crystal; method; remark; base-10 logarithm of the desorption rate constant in s⁻¹ at 200 °C; base-10 logarithm of the desorption rate constant in s⁻¹ at 300 °C; base-10 logarithm of the desorption rate constant in s⁻¹ at 400 °C
NH3 adsorbate on Mo(111); detailed balance with unit sticking on optB88-vdW//rev-vdW-DF2; the same calculation in rev-vdW-DF2 missed its lab check on binding energies; 4.3; 6.1; 7.3